Computed values

When an O atom (bonded to 2 Ga and 1 Zn; 3.25 Å from the defect) at an O vacancy holding one H (charge -1; as H on metal; the missing O was bonded to 1 In, 1 Ga and 1 Zn; nearest metals Zn at 1.5 Å, Ga at 2.0 Å, In at 2.8 Å, In at 3.2 Å and Ga at 3.3 Å) in amorphous InGaZnO₄ generated with a cooling rate of 270 K/ps is calculated with LAK on r2SCAN geometries (remark: such values missed their lab check; a learned potential made the glass; it may ionize in a larger cell; metals trap two of the electrons, and in HSE06 such forms are almost never as stable as charge +1), the ¹⁷O quadrupole coupling C_Q (eQV_zz/h) is 5.06 MHz.